Calculated properties

At the DD-PBE0 on HSE06 geometries level, N on O's site next to N on O's site in rutile SnO2 (space group P42/mnm) (charge -1, spin 1/2, about Cs symmetry, nucleus: Sn with 5 O at 2.05 to 2.08 Å and 1 N at 2.11 Å, 2.11 Å from the atom with the most spin, mean of 2 alike) (remark: the isotropic part lacks core polarization) shows an isotropic ¹¹⁹Sn hyperfine coupling a of 338 MHz and an axial ¹¹⁹Sn hyperfine coupling b (A∥ = a + 2b) of 9.73 MHz.